DFT results

amorphous HfO2 on amorphous InGa3Zn2O8, O vacancy with 2 N in place of 2 O beside it (charge 0; 0.2 Å into the amorphous InGa3Zn2O8 from the interface; nearest its centre are N at 1.2 Å, Ga at 1.2 Å and Hf at 1.8 Å) in a stack; PBEsol on HSE06 geometries (remark: atoms' shifts narrowly missed their lab check; one small model of the interface; includes a wider rearrangement of the stack; atoms move off their sites); initial-state Ga 2p binding-energy shift caused by the defect (one atom 2.9 Å from the defect's centre): 0.06 eV; initial-state O 1s binding-energy shift caused by the defect (one atom 3.0 Å from the defect's centre): -0.10 eV; initial-state Hf 4f binding-energy shift caused by the defect (one atom 3.7 Å from the defect's centre): -0.26 eV; initial-state O 1s binding-energy shift caused by the defect (one atom 3.7 Å from the defect's centre): 0.19 eV; initial-state O 1s binding-energy shift caused by the defect (one atom 3.8 Å from the defect's centre, the lower in value of 2 sorts there): -0.02 eV; initial-state O 1s binding-energy shift caused by the defect (one atom 3.8 Å from the defect's centre, the higher in value of 2 sorts there): 0.19 eV